Calculated properties

Zn diffusion along the [1-210] symmetric tilt boundary with a (10-12) boundary plane in hcp Ru was studied in RPBE (remark: the same calculation in r2SCAN missed its lab check), where its diffusion activation energy along [1-210], including any defect formation equals 3.26 eV and its diffusion activation energy along [10-1-1], including any defect formation equals 3.61 eV.
Mo diffusion along the Σ3 (111)[1-10] symmetric tilt grain boundary in fcc Ir was studied in RPBE (remark: the same calculation in r2SCAN missed its lab check), where its diffusion activation energy along [1-10], including any defect formation equals 3.65 eV, its diffusion activation energy along [11-2], including any defect formation equals 3.65 eV, its change in diffusion activation energy from bulk to boundary (direction of lowest activation energy) equals -0.73 eV and its Qgb − Qv + E_seg (minimum over directions, E_seg < 0 for segregation) equals -0.80 eV.